transition-state theory on ωB97M-V//r2SCAN+rVV10 gives TiCl4 adsorbed on methylated amorphous SiO2 (a model of SiOCH), with 2.8 Si-CH3 and 1.4 OH per nm² (1.45 nm² cell, gas at 10 Pa) (remark: not checked against measurements; one patch of a glass that a learned potential made; the slab may have a lower form) a log₁₀ of the equilibrium fractional surface coverage of the undissociated molecule at 250 °C, reactions excluded of -7.7. transition-state theory on rev-vdW-DF2//r2SCAN+rVV10 gives tetrakis(tert-butoxo)hafnium adsorbed on a full inhibitor layer of bis(dimethylamino)dimethylsilane (bound by SiMe2(NMe2)2 → SiC4H12N* + C2H6N*; 1.3 per nm²), less one molecule per cell, on clean W(110) (1.48 nm² supercell, gas pressure 10 Pa) (remark: not checked against measurements; crowded by its periodic images; with estimated vibrations) a log₁₀ of the equilibrium fractional surface coverage of the undissociated molecule at 250 °C, reactions excluded of -12.8. transition-state theory on rev-vdW-DF2//r2SCAN+rVV10 gives AsH3 adsorbed on amorphous Si3N4 surface with 4.3 NH2 nm⁻² and 4.3 NH nm⁻² (1.16 nm² supercell, gas pressure 10 Pa) (remark: not checked against measurements; one patch of a glass that a learned potential made; the slab has a lower form) a log₁₀ of the equilibrium fractional surface coverage of the undissociated molecule at 250 °C, reactions excluded of -8.5. transition-state theory on optB88-vdW//r2SCAN+rVV10 gives tetrakis(dimethylamido)hafnium adsorbed on a full inhibitor layer of iodoethane (bound by EtI → C2H4* + I* + ½ H2; 2.5 per nm²) on clean Ru(0001) (1.57 nm² supercell, gas pressure 10 Pa) (remark: not checked against measurements; with estimated vibrations) a log₁₀ of the equilibrium fractional surface coverage of the undissociated molecule at 250 °C, reactions excluded of -5.7.